tetragonal ordered YIn0.5Ga0.5 [#123] by r²SCAN => states at the Fermi level per eV per atom of its element (Y 4d) 0.68, states at the Fermi level per eV per atom of its element (In 5s) 0.041, states at the Fermi level per eV per atom of its element (In 5p) 0.24, states at the Fermi level per eV per atom of its element (Ga 4s) 0.059, states at the Fermi level per eV per atom of its element (Ga 4p) 0.18
hexagonal Y3Mg3PdAg2 [#189] by r²SCAN => energy of formation -0.41 eV per atom
tetragonal AgTeSe2 [#139] by r²SCAN => colour CIELAB (L*) 95, colour CIELAB (a*) -1, colour CIELAB (b*) 6, colour CIELAB (C*) 6
C13H12O2S2 [P-1] by r²SCAN+rVV10 => volume 10.1 Å³ per atom
Rb2BaThSe4 [P2/m] by r²SCAN+rVV10 => mean Bader charge (Rb) 0.79 e, mean Bader charge (Ba) 1.42 e, mean Bader charge (Th) 2.26 e, mean Bader charge (Se) -1.32 e
monoclinic Au6Zn2Ge [#12] by r²SCAN => energy of formation -0.04 eV per atom
Na4DyEr3Se8 [R-3m] by r²SCAN+rVV10 shifted to the HSE06 gap => refractive index at long wavelengths 2.37, electronic permittivity 5.60, refractive index at 589 nm 2.52, birefringence at long wavelengths 0.131, birefringence at 589 nm 0.179, onset of direct absorption at 1 per μm 3.62 eV
hexagonal ZrPo [#194] by r²SCAN => shear modulus 50.6 GPa, Young's modulus 127 GPa, Poisson ratio 0.25, density 9.53 g/cm³, hydrostatic bulk modulus 84.0 GPa, universal anisotropy index 1.6
orthorhombic HfTa2P [#63] by r²SCAN => mean interband ε2 from 800 to 2500 nm 31
orthorhombic NiSBr [#59] by r²SCAN+rVV10 => resistivity times mean free path along worst axis 87.5 ×10⁻¹⁶ Ω m²
monoclinic Ce2NI3 [#12] by r²SCAN+rVV10 => mean electron mass 3.00 electron masses
triclinic C14H11ClN2OS [#2] by r²SCAN+rVV10 => electron mass (at 4° from c) 2.3 m_e, electron mass (at 19° from [110]) 11 m_e
tetragonal CaCu4P3 [#123] by r²SCAN => electrons per atom (filled shells, Cu 3d) 9.7, band centre from the Fermi level (filled shells, Cu 3d) -3.57 eV, electrons per atom (filled shells, P 3p) 4.3, band centre from the Fermi level (filled shells, P 3p) -4.62 eV
orthorhombic TlBi3O4Cl2 [#38] by HSE06 => calculated least direct gap 2.78 eV, calculated band gap with spin-orbit coupling 2.12 eV, calculated least direct gap with spin-orbit coupling 2.50 eV
orthorhombic AgIn5 [#65] by r²SCAN => resistivity times mean free path along worst axis 8.66 ×10⁻¹⁶ Ω m²
V32N3 [P2/m] by r²SCAN => mean Bader basin volume (V) 12.9 Å³, mean Bader basin volume (N) 9.6 Å³
CaLa2VO6 [P21/c] by r²SCAN+U => mean electron mass 2.80 electron masses
trigonal SrTmInBr6 [#163] by r²SCAN+rVV10 => volume 36.4 Å³ per atom
monoclinic BaAt2·2H2O [#15] by r²SCAN => electron mass (at 3° from c) 0.23 m_e, electron mass (along b) 0.24 m_e, electron mass (at 3° from the normal to the bc plane) 0.27 m_e
orthorhombic Al2(B3O7)(OH) [#62] by r²SCAN => electrons per atom (filled shells, Al 3p) 0.7, band centre from the valence band top (filled shells, Al 3p) -3.60 eV, electrons per atom (filled shells, H 1s) 0.3, band centre from the valence band top (filled shells, H 1s) -5.68 eV, electrons per atom (filled shells, B 2p) 1.1, band centre from the valence band top (filled shells, B 2p) -4.19 eV
orthorhombic TlMnPuSe3 [#63] by r²SCAN+rVV10 => net moment 0.00 μB per atom
monoclinic Ti2AsSe6 [#12] by r²SCAN+rVV10 => elastic constant (C44) 22.4 GPa, elastic constant (C55) 27.8 GPa, elastic constant (C66) 20.5 GPa, elastic constant (C15) 17.0 GPa, elastic constant (C25) 8.2 GPa, elastic constant (C35) 25.0 GPa
orthorhombic Sc6Ag5Bi [#71] by r²SCAN => resistivity times mean free path along worst axis 23.1 ×10⁻¹⁶ Ω m²
orthorhombic AcUPu2O8 [#47] by r²SCAN => states at Fermi level with spin-orbit coupling 0.40 per eV per atom